| compound | system | functional | remark | trap energy ET − EV for the +5/+4 transition, with respect to the a-InGaZnO4 valence band [eV] | trap energy ET − EV for the +4/+3 transition, with respect to the a-InGaZnO4 valence band [eV] |
|---|---|---|---|---|---|
| near-interface N_O in an a-SiO2/a-InGaZnO4 stack | at a depth of 6.3 Å in amorphous InGaZnO4 from interface 2 | HSE06 hybrid DFT | one site in one model; a metastable level; the glass itself may hold the carrier; includes a wider rearrangement of the stack; an unsure charge correction; its depth differs with its charge; this method missed its lab check | 1.83 | 1.82 |